First-principles data

With r2SCAN+U, we obtain for double perovskite Ba2CoMoO6 an E_form of -2.50 eV per atom.
Calculations on CdCl2 (space group P63mc) with r2SCAN+rVV10 yield a net magnetic moment μ of 0.00 μB per atom.
With r2SCAN, we obtain for ScAuGa (space group Pnma) a net magnetic moment μ of 0.00 μB per atom.
Calculations on BBO (space group #58) with r2SCAN yield a density of 4.45 g cm⁻³, a signed distance to the hull of all other phases (positive above) of -23 meV atom⁻¹ and a cohesive energy (E_coh) of 6.58 eV per atom. In the lab, BaB2O4 (β, R3c) shows a density of 3.85 g/cm³ (298 K).